Simulation summary

With GGA-PBE, we obtain for NbSi2Ti in No. 71 a length of lattice vector a of 3.576 Å, a lattice parameter b of 4.544 Å, a cell length c of 7.541 Å, a ρ of 5.337 g/cc, an average nearest-neighbor distance of 2.587 Å and a separation of the closest pair of atoms of 2.575 Å.
Calculations on a neutral Se-site vacancy (site 2 of 3) in Mg2Se3Te3Zn4 in No. 156 (36-atom simulation cell) with GGA-PBEsol yield an average outward relaxation of the first-neighbor shell around the defect of 0.058 Å and a maximum change in position of a host atom of 0.905 Å.